Computed values

adsorbed Ta cluster of size n = 3 on an isolated MoS₂ monolayer with a 1/16 fraction of S vacancies in its top S plane (lowest form found, unreacted with the surface) was studied in rev-vdW-DF2 (remark: the same calculation in r2SCAN+rVV10 missed its lab check; rests on an intact structure that is metastable against reacting with the surface; the flat form isn't level), where its E_form per atom (vs. bulk metal) equals 2.39 eV and its binding energy per atom relative to free atoms (positive = bound) equals 5.87 eV.

a 6-atom Co cluster on α-cristobalite SiO2(101) with 4.9 Si-CH3 per nm² (lowest form found, unreacted with the surface) was studied in r²SCAN+rVV10 (remark: this method missed its lab check; rests on an intact structure that is metastable against reacting with the surface; the reference is hcp Co, though this method puts fcc lower), where its E_form per atom (vs. bulk metal) equals 2.35 eV.

Within PBEsol, Ir 3-mer on Si(111) with a complete CH₃ termination of one CH₃ on every top Si atom (lowest form found, unreacted with the surface) (remark: the same calculation in r2SCAN+rVV10 missed its lab check; rests on an intact structure that is metastable against reacting with the surface) is found to have an E_form per atom (vs. bulk metal) of 4.45 eV and a binding energy per atom relative to free atoms (positive = bound) of 3.92 eV.

Within r²SCAN+rVV10, Co_4 on clean β-Mo₂N(001) (lowest form found, unreacted with the surface) (remark: this method missed its lab check; rests on an intact structure that is metastable against reacting with the surface; the program warned about an electronic state; the slab's magnetism may be an artefact; the reference is hcp Co, though this method puts fcc lower) is found to have an E_form per atom (vs. bulk metal) of 0.84 eV.